Calculated properties

formula & space group & system & functional & remark & WF [eV] \\
\hline
MgLaCu₂ & - & (10-10) film, ~8 Å thick, outermost Cu replaced by Au & DFT-LDA & - & 3.7 \\
(001) WMo₂O₆ surface & P4₂/mnm & 16.2 Å thick layer & r2SCAN meta-GGA & - & 3.8 \\
(11-20) Ni₂AgAl₃ surface & P3m1 & 8.3 Å thick layer & r2SCAN meta-GGA & - & 4.3 \\
(100) ScTiN surface & Pnma & 5.3 Å thick layer & GGA-PBEsol & doubtful: the cells may differ in a second way, such as a distortion that only some of them made, so their differences needn't come from the stated change & 3.3 \\
(001) YbAu₃ surface & Pmmn & 15.6 Å thick layer & MS-PBEl & - & 3.3 \\
(100) Hf₂TaMoSi₂ surface & Pmn2₁ & 5.3 Å thick layer & r2SCAN+SOC & - & 3.9 \\
(10-10) Y₃IrAu₂In₃ surface & P-62m & 6.6 Å thick layer & r2SCAN meta-GGA & - & 3.2 \\
ScZrZn3 & - & (010) film, about 13 Å thick (on the ordered crystal's own axes), with Lu for the outermost Sc & r2SCAN meta-GGA & - & 2.9 \\
Y5ScCu4 & P4/mmm & (110) surface, 9.7 Å film & HSE06 hybrid DFT & - & 3.1 \\
(001) Mn₃Ni₂ surface & P4/mmm & 7.6 Å thick layer & AM05 & - & 4.1 \\
(11-20) Ru₂Co surface & P-6m2 & 7.9 Å thick layer & GGA-PBEsol & - & 4.5 \\
CaPtGa2 & - & (010) film, about 10 Å thick, with Ba for the outermost Ca & DFT-LDA & - & 2.1 \\
Ni₃GaTe₂ & P6₃/mmc & sheet, 4L & rev-vdW-DF2 & - & 4.5 \\
Ta2CN & Cmc21 & (110) surface, 8.2 Å film & GGA-PBEsol & - & 3.1 \\
Hf2ZrN2 & R3m & (11-20) surface, 11.2 Å film & HSE06 hybrid DFT & - & 3.4 \\
WMo2Ge6 & Fmmm & (100) surface, 7.0 Å film & r2SCAN meta-GGA & - & 4.4 \\
Sc3NiCu2 & Cmmm & (010) surface, 20.2 Å film & HSE06 hybrid DFT & - & 3.5 \\
(100) TiNbSi₄ surface & C2/m & 20.4 Å thick layer & DFT-LDA & - & 4.6 \\
(110) RhZn surface & Pm-3m & 14.7 Å thick layer & GGA-PBEsol & - & 4.9 \\
(100) ScRhSi₃ surface & Cmmm & 7.8 Å thick layer & r2SCAN meta-GGA & - & 4.6 \\
Y3Ru2Zn & P4/mmm & (110) surface, 7.2 Å film & HSE06 hybrid DFT & - & 3.7 \\
(110) CrMnRuSb surface & F-43m & 4.3 Å thick layer & GGA-PBEsol & - & 4.2 \\
(100) Ir₄Co₅ surface & I4/mmm & 7.7 Å thick layer & HISS & doubtful: the run may have ended in a false, metastable or unconverged electronic or spin state & 4.2 \\
Sr₆MgAg & - & (100) film, ~9 Å thick ({110} of the parent tetragonal lattice), outermost Mg replaced by In & HSE06 hybrid DFT & - & 2.7 \\
Ti3In & Fm-3m & (110) surface, 6.9 Å film & GGA-PBEsol & doubtful: the cell's symmetry or starting geometry may have kept it from a lower structure & 4.3 \\
Hf₄C₃N & - & (110) film, parent-cubic {100} orientation, thickness of about 11 Å, with replacement of the outermost carbon by germanium & r2SCAN meta-GGA & - & 4.4 \\
(100) Ba₃Ge₄ surface & Immm & 4.2 Å thick layer & HSE06 hybrid DFT & - & 2.8 \\
ScIBr & P2₁/m & sheet, 3L & r2SCAN+D3(BJ) & - & 3.3 \\
W3GeSi5 & I4mm & (110) surface, 9.1 Å film & HSE06 hybrid DFT & - & 4.4 \\
TaRuCo & P63/mmc & (10-10) surface, 14.6 Å film & r2SCAN meta-GGA & - & 4.0 \\
FeCo6Ni5 & Immm & (001) surface, 10.3 Å film & GGA-PBEsol & - & 4.8 \\
LaNi₂Zn₅ & - & (010) film, ≈7-Å-thick layer with the outermost Zn substituted by Cd, indices in the ordered crystal's lattice basis & HSE06 hybrid DFT & - & 3.6 \\